{"formula": "Ru", "sg": "R-3m, No. 166", "xc": "GGA-PBEsol", "remark": "without LO-TO splitting", "highest zone-center phonon [cm-1]": 271}
{"formula": "CaF2-type NiSi2", "case": "+2% isotropic strain within the (001) plane", "xc": "GFN1-xTB (tight binding)", "remark": "without LO-TO splitting", "highest zone-center phonon [cm-1]": 244}
{"formula": "Ba2ScAgO4", "sg": "P4/mmm", "xc": "MACE-MPA-0+D3(BJ) (machine-learned potential)", "remark": "without LO-TO splitting", "highest zone-center phonon [cm-1]": 561}
{"formula": "Zr2HfC2N", "sg": "P-3m1", "xc": "GGA-PBEsol", "remark": "without LO-TO splitting", "highest zone-center phonon [cm-1]": 643}
{"formula": "PbMg4SeTe4", "sg": "I4/mmm, No. 139", "case": "6 GPa", "xc": "r²SCAN", "remark": "without LO-TO splitting", "highest zone-center phonon [cm-1]": 253}
{"formula": "ZrSSe", "sg": "C2/m", "xc": "optPBE-vdW", "remark": "without LO-TO splitting", "highest zone-center phonon [cm-1]": 302}
{"formula": "intermetallic ScAgCd2", "sg": "Fm-3m, No. 225", "xc": "r²SCAN", "remark": "without LO-TO splitting", "highest zone-center phonon [cm-1]": 209}
{"formula": "Sn4SSe3", "sg": "R-3m, No. 166", "case": "-1.2% uniaxial strain parallel to [1-100]", "xc": "GGA-PBEsol", "remark": "without LO-TO splitting", "highest zone-center phonon [cm-1]": 203}
{"formula": "scandium indium nitride (Sc2InN3)", "sg": "P-3m1, No. 164", "xc": "GGA-PBEsol", "remark": "without LO-TO splitting", "highest zone-center phonon [cm-1]": 616}
{"formula": "CsAuZnTe2", "sg": "Cmme", "xc": "MACE-MPA-0 (machine-learned potential)", "remark": "without LO-TO splitting", "highest zone-center phonon [cm-1]": 192}
{"formula": "Sb4AlN5", "sg": "R3m, No. 160", "case": "cell parameters taken from In4AlN5", "xc": "PET-OMAD-S (machine-learned potential)", "remark": "without LO-TO splitting", "highest zone-center phonon [cm-1]": 636}
{"formula": "intermetallic Li2MgGa", "sg": "Fm-3m, No. 225", "xc": "vdW-DF-cx", "remark": "without LO-TO splitting", "highest zone-center phonon [cm-1]": 356}
{"formula": "indium aluminum arsenide (In2Al3As5)", "sg": "I-4m2, No. 119", "case": "2 GPa", "xc": "PET-MAD-S 1.6 (machine-learned potential)", "remark": "without LO-TO splitting", "highest zone-center phonon [cm-1]": 389}
{"formula": "intermetallic Ru2GaAl", "sg": "Fm-3m, No. 225", "case": "cell parameters taken from Co2GaAl", "xc": "r²SCAN", "remark": "without LO-TO splitting", "highest zone-center phonon [cm-1]": 426}
{"formula": "Sc2RuPt", "sg": "P4/mmm", "case": "+1% biaxial strain in the (100) plane", "xc": "GGA-PBEsol", "remark": "without LO-TO splitting", "highest zone-center phonon [cm-1]": 327}
{"formula": "In3NAs2", "sg": "I-4m2, No. 119", "xc": "r²SCAN", "remark": "without LO-TO splitting", "highest zone-center phonon [cm-1]": 392}